Computed values

1. (1 1 0)-oriented Ta2Mo3 surface (P4/mmm, No. 123), 9.0 Å thick film: r²SCAN+SOC (remark: doubtful) average DOS within approximately ±0.2 eV of the Fermi level 0.672 states/eV per atom